Q: What does ωB97M-V//ωB97X-D3(BJ) give for the gas-phase dissociation Pt(CO)3(NMe3)⁺ → Pt(CO)3⁺ + NMe3 (remark: not checked against measurements)?
A: The dissociation energy at 0 K is 1.59 eV.

Task: estimate the HISS result for a Cd monovacancy in cubic CdTe (μ_tot(q = 0) = 0 μB, μ_tot(q = -1) = 1 μB) (remark: one charge is never the lowest (negative U)).
Answer: mass-weighted displacement ΔQ between the charge states (0/-1) 20.53 amu^½ Å and largest displacement of an atom between the charge states (0/-1) 1.12 Å

Q: What does DD-PBE0 on HSE06 geometries give for a substitutional Mn impurity at the Ga site in β-Ga2O3 (charge -1, spin 5/2, on the Ga site with 6 O at a mean 2.00 Å, about Cs symmetry, nucleus: Ga with 6 O at 1.89 to 2.10 Å, 3.05 Å from the atom with the most spin, mean of 2 alike) (remark: the isotropic part lacks core polarization)?
A: The isotropic ⁶⁹Ga hyperfine coupling a is 6.22 MHz and the axial ⁶⁹Ga hyperfine coupling b (A∥ = a + 2b) is 0.60 MHz.

Task: estimate the r²SCAN+rVV10 with HSE06 band edges result for Mo at an interstitial site in cubic ordered Mg0.75Cd0.25Te in P-43m (chemically ordered alloy, elemental reservoirs (Δμ_i = 0 for all species)) (remark: a lower state may be missing; not checked against measurements).
Answer: formation energy with Fermi level in mid gap 3.54 eV and most stable charge with Fermi level in mid gap 1 e